Simulation summary

wurtzite AlN (space group P63mc), lithium–carbon complex (Li_Al–C_N), charge -2, spin 1/2, about C3v symmetry, nucleus: C with 3 Al at 1.89 Å and 1 Li at 2.21 Å, part of the defect and with the most spin
functional: DD-PBE0 on HSE06 geometries
carbon-13 contact hyperfine coupling: 43.1 MHz
dipolar ¹³C hyperfine coupling constant T (A∥ = a_iso + 2T): 60.2 MHz
atomic spin population (Voronoi partitioning): 0.694 electrons

ZrSi2 (space group Cmcm), C trapped at a vacancy of Si, the lowest of the inequivalent Si sites, C next to 2 Si
functional: DFT (r2SCAN)
remark: rough, from a coarse k-mesh
relaxation volume: -10.3 Å^3

(101)-oriented alpha-cristobalite SiO2 with 4.9 Q3 Si-OH surface sites per nm², band of the Si-O stretch of OH bonded to Si (mixed with the motion of the slab's own bonds; 2 modes per cell) at the reacting site after the step Hf-O-H* + SiCl4 → Hf-O-SiCl3* + HCl (earlier: HfCl4 binds at O-H and loses Cl as HCl, then H2O replaces the grafted group's Cl with OH, releasing HCl (three times)), simulation cell of 1.6 nm²
functional: r²SCAN+rVV10
remark: the product may have lower forms
relative weight of the specified vibration in the band: 73 %

solid Y(C12H24N3)3 (C12H24N3 has SMILES CC(C)N=C([N-]C(C)C)N1CCCCC1), molecular crystal, space group P-1, Z = 2 in the primitive cell, hypothetical structure based on the Ce analogue
functional: rev-vdW-DF2
remark: this method missed its lab check on differences between like compounds; this functional's sublimation energies depend on the pseudopotentials
electronic sublimation energy (no vibrational corrections): 183.6 kJ mol⁻¹
Δ_subH at 298 K (approximated by static Δ_subE − 2RT): 178.7 kJ mol⁻¹
cohesive energy of the crystal relative to unrelaxed molecules: 193.2 kJ mol⁻¹
conformational energy change from the in-crystal to the relaxed gas-phase geometry: -9.6 kJ mol⁻¹

surface-hydroxylated (0001) α-Al2O3 (areal density of bridging OH = 15.3 nm⁻²), C atom (in C2H5Al; bonded to 2 H and Al) of the adsorbed product of the step O-AlMe2* + O → O-AlMe(CH2)* + OH (earlier: AlMe3 monomer binds at O-H and loses Me as CH4), coverage = 0.73/nm2
functional: HSE06 ΔSCF on r²SCAN+rVV10 geometries
remark: its lab check passed, but had no case like this; the product may have lower forms; less sure, as electrons probably drifted into a level that the hole pulls down; about the mean of a spin-split line
C 1s core-level binding energy (CLBE, from the surface's pre-adsorption vacuum level, aligned to one measured peak): 288.19 eV

m-O2Zr, silver at the zirconium position (Ag_Zr), charge 0, spin 1/2, about C1 symmetry, nucleus: Zr with 7 O at 2.08 to 2.18 Å, 2.08 Å from the atom with the most spin
functional: hybrid DFT (HSE06)
remark: a lower, rearranged state exists; the isotropic part is numerically unsure by about 3 MHz; the isotropic part lacks core polarization
⁹¹Zr Fermi contact term A_iso: 13.7 MHz

TiAlN2 (space group No. 141), bismuth atom occupying an aluminum lattice site, an ordered alloy
functional: DFT (r2SCAN)
partial charge on bismuth from Bader analysis: 1.61 e
μ(Bi): 0 μB
relaxation volume: 17.6 Å^3
shortest Bi-N interatomic distance: 2.23 angstrom

zinc blende GeSi, fluorine–tin complex (F_i–Sn_Ge), an ordered alloy, charge +1, C1 but nearly Cs symmetry, local vibrational mode: the highest of 5 found about its light atoms, mainly a stretch of Si-F
functional: PBEsol at r²SCAN's lattice
remark: the defect has a further local mode, which wasn't calculated
ω_harm (64-site cell, 1 k-point): 648 cm⁻¹

isolated neutral Lu–Pb atom pair, lowest potential curve found, separated-atom asymptote set to zero
functional: scalar-relativistic CCSD(T)
remark: not checked against measurements; lacks spin-orbit coupling, which matters here
interaction energy at a separation of 2 Å: 4.819 eV
interaction energy at a separation of 2.2 Å: 0.999 eV
interaction energy at a separation of 2.4 Å: -0.823 eV
interaction energy at a separation of 2.6 Å: -1.699 eV

hydroxylated m-HfO2(-111) surface (OH coverage: 2.3 nm⁻² terminal, 2.3 nm⁻² bridging), band of the antisymmetric Hf-O stretch of O bonded to three Hf and Mo (one mode per cell) at the reacting site after the step O-MoO2Cl* + H2O → O-MoO2(OH)* + HCl (earlier: MoO2Cl2 binds at O-H and loses Cl as HCl), simulation cell of 1.3 nm²
functional: r²SCAN+rVV10
remark: the product may have lower forms; less sure, as it couples to atoms that were held
relative weight of the specified vibration in the band: 70 %

pristine Co(0001), surface Co atom (bonded to 9 Co, and to C and O of the adsorbate; 0.1 Å above the adsorbate-free surface's top heavy atom) beside the adsorbed product of the step OMe* → H2C=O* + H* (earlier: OMe is adsorbed alone), coverage = 1.19/nm2
functional: PBEsol ΔSCF on r²SCAN+rVV10 geometries
remark: its calibration, in a metal, may not carry over; the product may have lower forms; about the mean of a spin-split line
BE(Co 2p3/2) relative to the Fermi edge with single-line experimental calibration: 778.32 eV

4H-CSi, sulfur–beryllium complex (S_C–Be_Si), lowest-energy structure taken separately for each charge
functional: hybrid DFT (HSE06)
remark: not checked against measurements
lowest principal value of the elastic dipole tensor for q = +1, EF = E_VBM (positive = expansive): 8.1 eV
P2 (principal elastic dipole components ordered P1 ≤ P2 ≤ P3, positive = expansive), q = +1, EF = E_VBM: 9.7 eV
P_max(q = +1, EF = E_VBM), largest eigenvalue of the elastic dipole tensor (positive = expansion): 13.3 eV

reaction SiH3N(CH3)2* → N(CH3)2* + SiH3* on Si-terminated tetragonal MoSi2(112) precovered with 3.6 (Cp) per nm², A = 1.65 nm²
functional: harmonic transition-state theory on RPBE//rev-vdW-DF2
remark: the layer rearranges into a higher form than its reference, and a lower one may exist; the search may have missed a lower arrangement of the layer; may be too fast, as any rise to the separated fragments isn't counted; the reactant is unbound in this method, so this means little
200 °C forward rate constant, log10(k/s⁻¹): -16.4
300 °C forward rate constant, log10(k/s⁻¹): -11.8
400 °C forward rate constant, log10(k/s⁻¹): -8.5

Si(111) with a single fluorine atom chemisorbed on each first-layer silicon atom, etch step (*Si)2SiF2 + Br2(g) → (*Si)SiBrF2 + *SiBr (Br2 breaking the Si-Si back bond; once the site has reacted with 1 F2), in-plane cell area of 1.15 nm²
functional: transition-state theory on HSE06-D3(BJ)//r²SCAN+rVV10
remark: r2SCAN+rVV10 missed its lab check on barriers; a lower path may exist; an adsorbed atom starts beneath the surface
log base 10 of the number of barrier crossings per second per open site from the gas at 25 °C and 1 Torr: -9.3
log base 10 of the number of barrier crossings per second per open site from the gas at 250 °C and 1 Torr: -4.4
log base 10 of the number of barrier crossings per second per open site from the gas at 600 °C and 1 Torr: -1.6
log10 of the rate constant in s⁻¹ for reaction from the adsorbed state at 25 °C: -2.5
log10 of the rate constant in s⁻¹ for reaction from the adsorbed state at 250 °C: 3.8
log10 of the rate constant in s⁻¹ for reaction from the adsorbed state at 600 °C: 7.2

anatase TiO2(001) surface hydroxylated with 4.7 singly coordinated (terminal) OH per nm², reaction OH* + AcOH → OAc* + H2O (surface group's replacement), surface supercell of 1.28 nm²
functional: r²SCAN+rVV10
remark: not checked against measurements; a higher saddle may lie on the way; the saddle covers only a later part of the step; the saddle covers only part of the step
reverse barrier height with respect to the products in their adsorbed state: 0.10 eV

amorphous Ga2O3, Ga atom (bonded to 4 O; 3.20 Å from the defect) at an O vacancy holding one H (charge -1; as H on metal; the missing O was bonded to 3 Ga; nearest metals Ga at 1.6 Å, Ga at 1.9 Å, Ga at 2.1 Å, Ga at 3.2 Å and Ga at 3.4 Å)
functional: DFT (r2SCAN)
remark: not checked against measurements; a learned potential made the glass; metals trap two of the electrons; without the cell's charged background, about 0.2 eV higher per unit of positive charge; with the core hole its sign may differ
Ga 1s binding energy shift without final-state effects, relative to the Ga average in the defect-free film: 0.26 eV
defect-induced initial-state shift in the Ga 1s binding energy of the same atom: 0.13 eV

oxidation of the Si-H bond of Si(SiH3)F2-H by H2O2 in HCl-containing aqueous solution, Si(SiH3)F2-H modelling Si, 1 mol dm⁻³ preassociated etchant, 3 further water molecules treated explicitly, oxidation in more than one elementary step
functional: r²SCAN-D4/SMD//B3LYP-D4
remark: this method missed its lab check; in ωB97M-V/SMD it lies below a neighboring minimum, so is no barrier from that side
activation free energy ΔG‡ from the isolated reactants to TS1 at 25 °C (H transfer with formation of the Si-O bond): 36.2 kJ mol⁻¹

amorphous gallium-zinc oxide (1:1 Ga:Zn), O atom (bonded to 1 Ga and 2 Zn at 1.79 to 1.99 Å), quenched, defect-free, sample ID 3
functional: HSE06 on r²SCAN geometries
remark: such values missed their lab check; a learned potential made the glass
¹⁷O QCC (C_Q): 3.84 MHz

bilayer of GaSe-type Ga2SSe (Se-Ga-Ga-S from the bottom) on ZrS2 in AbC BccB stacking, bottom-up stacking notation, uppercase anions, strained into a commensurate 1×1 cell
functional: optB86b-vdW
remark: not checked against measurements
valence band edge referenced to the upper vacuum level: -6.238 eV
CBM energy referenced to the top-surface vacuum level: -5.626 eV

amorphous Si40C44H60 (SiC:H, [H] = 42 at.%), reaction Si-CH3 + HBr → Si-Br + CH4 of one molecule with one Si-CH3 bond, for one 1.89 Å Si–C bond giving a low product, where the attacked Si has 4 C nearest neighbours and the leaving C has 3 H and 1 Si at 104°, 109° and 122° to the bond
functional: r²SCAN+rVV10
remark: the glass is a bond-switching model; the highest of 2 saddles; a higher saddle may lie on the way
ZPE correction to the TS energy (relative to the gas-phase molecule and the empty glass): 0.03 eV

Al8As7Sb (space group F-43m), interstitial silicon (Si_i), ordered compound, μi set to the pure elements
functional: hybrid DFT (HSE06)
remark: a lower state may be missing; not checked against measurements
E_form (EF at midgap): 3.49 eV
preferred defect charge q with the electron chemical potential at mid-gap: 2 e
E_form at the VBM (q = +2): 1.82 eV
E_form at the VBM (q = 0): 4.04 eV

amorphous indium-zinc oxide (5:1 In:Zn), O atom (bonded to 4 In; 2.87 Å from the defect) at an O vacancy (charge +2; the missing O was bonded to 3 In; nearest metals In at 2.3 Å, In at 2.5 Å, In at 2.8 Å, In at 3.2 Å and In at 3.2 Å)
functional: DFT (r2SCAN)
remark: such values missed their lab check; a learned potential made the glass
¹⁷O QCC (C_Q): 2.26 MHz
quadrupole asymmetry parameter η: 0.46

amorphous indium-zinc oxide (2:1 In:Zn), O atom (bonded to 3 In and 1 Zn; 2.90 Å from the defect) at an O vacancy holding one H (charge -1; as H on metal; the missing O was bonded to 3 In and 1 Zn; nearest metals In at 1.9 Å, In at 2.1 Å, In at 2.6 Å, Zn at 2.7 Å and In at 2.9 Å)
functional: LAK on r²SCAN geometries
remark: such values missed their lab check; a learned potential made the glass; it may ionize in a larger cell; metals trap two of the electrons, and in HSE06 such forms are almost never as stable as charge +1; the sign means little, as η is near 1
¹⁷O QCC (C_Q): 1.86 MHz

gaseous Zr(OMe)4(SMe2), name: (dimethyl sulfide)tetramethoxozirconium
functional: r²SCAN-D4//ωB97X-D3(BJ)
remark: not checked against measurements
vertical ionisation energy (VIE): 7.92 eV
adiabatic ionization energy (AIE): 7.56 eV

wurtzite OZn, sulfur at the oxygen position (S_O), charge +1, spin 1/2, about C1 symmetry, nucleus: Zn with 3 O at 1.93 to 1.94 Å and 1 S at 2.28 Å, 2.28 Å from the atom with the most spin, the lower in isotropic coupling's size of 2 such
functional: hybrid DFT (HSE06)
remark: this charge is never the stable one; not fully relaxed; probably depends on the cell's size; sensitive to the k-mesh; the isotropic part lacks core polarization
principal component of A(⁶⁷Zn) with the smallest absolute value: -16.3 MHz
⁶⁷Zn HFC tensor eigenvalue of intermediate magnitude: -25.5 MHz
⁶⁷Zn principal hyperfine coupling constant (largest in magnitude): -30.8 MHz

cubic BN, vacancy–silicon complex (V_B–Si_B), charge 0, spin 1, about Cs symmetry, nucleus: Si with 4 N at 1.62 to 1.72 Å, part of the defect, 4.0 Å from the atom with the most spin
functional: r²SCAN on HSE06 geometries
remark: the isotropic part lacks core polarization
²⁹Si isotropic hf coupling (Axx + Ayy + Azz)/3: -0.66 MHz
²⁹Si anisotropic HFCC A_aniso (A∥ = A_iso + 2A_aniso): 0.28 MHz

gallium vacancy near the interface of HfO2 with the (110) surface of GaAs, 3.3 Å deep in GaAs at the lower interface 2, GaAs(110)/HfO2, 4 As neighbours
functional: hybrid DFT (HSE06)
remark: one site in one model
net magnetic moment (spin only) in charge state +2: 1 μB
closest As–As distance across the vacancy at charge +2: 2.46 angstrom
max. Hirshfeld spin per atom (As, q = +2): 0.33 μB

gaseous IrF6, name: iridium hexafluoride
functional: G0W0@ωB97X-D3(BJ)//ωB97X-D3(BJ)
remark: not checked against measurements
negative of the energy of occupied level 7 relative to vacuum, counted from the highest, degenerate levels grouped: 18.8 eV
negative of the energy of occupied level 8 relative to vacuum, counted from the highest, degenerate levels grouped: 19.0 eV
negative of the energy of occupied level 9 relative to vacuum, counted from the highest, degenerate levels grouped: 20.1 eV
negative of the energy of occupied level 10 relative to vacuum, counted from the highest, degenerate levels grouped: 20.3 eV
negative of the energy of occupied level 11 relative to vacuum, counted from the highest, degenerate levels grouped: 20.6 eV
negative of the energy of occupied level 12 relative to vacuum, counted from the highest, degenerate levels grouped: 37.5 eV

anatase TiO2 (101) (bulk I41/amd, free-standing slab, 6 cation layers), dopants in the second cation layer: 1 Sr for Ti and 1 O vacancy in a bare 2×1 cell of 39 Å²
functional: one-shot HSE06 on r²SCAN+rVV10 orbitals and geometries
remark: not checked against measurements
solution energy (taking up rock-salt SrO and giving off rutile TiO2): 0.639 eV per Sr

transition state of the second step of aqueous silicon–nitrogen bond cleavage by HF2⁻ in the silicon nitride model compound Si(NHSiH3)2(NH2)–NHSiH3, 3 further explicit waters, etchant at 1 mol/L, associative path; at this point: 2 H transfers
functional: B3LYP-D4/C-PCM
abs(ν_imag): 886 cm⁻¹

AlAs (space group F-43m), recoiling As atom, bonded to 4 Al, 144-atom cell at 0 K, kicked along [0.75 0.4 1], 54° from pointing at a bonded neighbour, on a line that passes 1.4 Å from the As atom 3.8 Å ahead
functional: r²SCAN molecular dynamics
remark: not checked against measurements
threshold displacement energy for any permanent damage: 16.4 eV
TDE for Frenkel pair production (PKA or any other atom): 16.4 eV

amorphous indium-gallium oxide (1:5 In:Ga), O atom (of a hydroxyl; neighbours Ga at 2.00 Å (which has 5 O), In at 2.23 Å (6 O), Ga at 2.26 Å (6 O); H at 0.981 Å; 0.98 Å from the defect) at interstitial H (charge +1; as a hydroxyl; nearest metals Ga at 2.4 Å, Ga at 2.6 Å, Ga at 2.7 Å, In at 2.8 Å and In at 2.9 Å)
functional: LAK ΔSCF on r²SCAN geometries
remark: a learned potential made the glass; without the cell's charged background, about 0.2 eV higher per unit of positive charge
O 1s XPS binding energy shift vs. the mean over O atoms in the defect-free film: 1.28 eV